DFT results

| Formula | Space group | Theory | Remark | Energy at which direct absorption first reaches 1 per micrometre [eV] | Calculated E_onset − Eg [eV] | Energy at which direct absorption first reaches 10 per micrometre [eV] | Direct-transition absorption coefficient α(589 nm) [per μm] | Ideal solar conversion efficiency of a 0.5 micron thick PV cell without phonon-assisted absorption [%] |
|---|---|---|---|---|---|---|---|---|
| NaTaTeO6 | P-31c | r2SCAN shifted to the HSE06 gap | - | 4.78 | 0.56 | 5.37 | 0.00 | 0.0 |
| β-LaSc3(BO3)4 | R32 | r2SCAN shifted to the HSE06 gap | - | 6.67 | 0.30 | 7.05 | 0.00 | 0.0 |
| hexagonal holmium hydroxide | - | r2SCAN shifted to the HSE06 gap | 4f levels left out | 5.57 | 0.06 | 6.61 | 0.00 | 0.0 |
| RbBiZnS3 | P21/m | r2SCAN+rVV10 shifted to the HSE06 gap | - | 3.02 | 0.29 | 3.56 | 0.00 | 3.9 |
| β-Sn2P2O7 | P-1 | r2SCAN shifted to the HSE06 gap | - | 4.38 | 0.32 | 4.72 | 0.00 | 0.0 |
| TlHCl4 | C2/c | r2SCAN+rVV10 shifted to the HSE06 gap | - | 3.62 | 0.18 | 3.90 | 0.00 | 0.8 |
| RbScCr2O8 | C2/m | r2SCAN shifted to the HSE06 gap | - | 3.93 | 0.13 | 4.17 | 0.00 | 0.1 |
| RbCm(SO4)2 | P2/c | r2SCAN shifted to the HSE06 gap | - | 7.05 | 0.04 | 7.61 | 0.00 | 0.0 |
| Na5MnZr2F15 | Cmcm | r2SCAN+U shifted to the HSE06 gap | - | 6.92 | 1.45 | 8.64 | 0.00 | 0.0 |
| CsTiF4 | P4/nmm | r2SCAN+U shifted to the HSE06 gap | - | 5.36 | 1.83 | 5.39 | 0.00 | 0.0 |
| PbPtNpO6 | P-31c | r2SCAN shifted to the HSE06 gap | - | 2.88 | 0.17 | 3.12 | 0.00 | 5.8 |
| Fr2MoOF5 | I4mm | r2SCAN+U shifted to the HSE06 gap | - | 5.77 | 2.46 | 5.85 | 0.00 | 0.1 |
| Rb3Ca2CdF9 | P-3m1 | r2SCAN shifted to the HSE06 gap | - | 8.22 | 0.71 | 8.68 | 0.00 | 0.0 |
| BaCaAgF7 | P2_1/c | r2SCAN shifted to the HSE06 gap | - | 2.80 | 0.02 | 3.06 | 0.00 | 4.3 |
| BaSrBr4 | R-3m | r2SCAN+rVV10 shifted to the HSE06 gap | - | 6.02 | 0.48 | 6.37 | 0.00 | 0.0 |
| C24H32N2O4 | P-1 | r2SCAN+rVV10 shifted to the HSE06 gap | - | 3.52 | 0.05 | 3.58 | 0.00 | 1.1 |